With PBEsol, we obtain for the (10-11) surface of Ti6Ni7 (No. 166) (thickness t = 8.1 Å) a work function φ of 4.1 eV.
With HSE06, we obtain for the (110) surface of Ca4AuSnN2 (No. 38) (thickness t = 5.7 Å) (remark: doubtful: it includes the strain energy of another functional's geometry) a surface energy γ of 0.8 J m⁻².
With HSE06, we obtain for CsCl-type YbIr a calculated band gap Eg of 0.0 eV.
Calculations on Au2AgZn4 (No. 166) with r2SCAN yield a N(E) within ~0.2 eV of EF of 0.265 states/eV per atom.
With LDA, we obtain for Hf2TiN2 (No. 12) (remark: doubtful: it includes the strain energy of another functional's geometry) an E_f of -1.8 eV/atom.
With PBEsol, we obtain for an Ag atom occupying a Ni lattice site (site 1 of 5) in NbCrNi14 (No. 123) (on 1 of 28 sublattice sites) a cell length a of 5.006 Å, a unit-cell edge length c of 7.011 Å, a mean dopant–neighbour distance over the 12 closest atoms of 2.574 Å and a volumetric strain based on volume per atom of 1.717 %.
With HSE03, we obtain for the (10-10) surface of ZrRh3Zn2 (No. 164) (thickness t = 11.3 Å) a calculated band gap Eg of 0.0 eV.
Calculations on a Br atom occupying a S lattice site (site 3 of 3) in MgLa3AlS7 (No. 173) (on 1 of 14 sublattice sites) with r2SCAN yield a calculated maximum gap around the Fermi energy of 2.651 eV and a calculated energy separation between the highest filled and lowest empty states of 0.000 eV.
Calculations on TlTe (C2/c) with HSE12 (remark: doubtful) yield a N(E) within ~0.4 eV of EF of 0.210 states/eV per atom.
Calculations on a W atom occupying an In lattice site in Ni3In (No. 194) (on 1 of 6 sublattice sites) with r2SCAN (remark: doubtful: the average over energy may be far from the value at the Fermi level itself, and can even change the other way) yield a N(E) within ~0.4 eV of EF of 0.971 states/eV per atom.
With r2SCAN, we obtain for a Br atom occupying a S lattice site (site 6 of 7) in a sheet of ordered HfS1.4Se0.6 (on 1 of 14 sublattice sites) (remark: doubtful) a work function φ of 4.9 eV.
Calculations on the (10-10) surface of TaRuCo (No. 194) (thickness t = 3.6 Å) with HSE06 (remark: doubtful: it includes the strain energy of another functional's geometry) yield a surface energy γ of 3.0 J m⁻².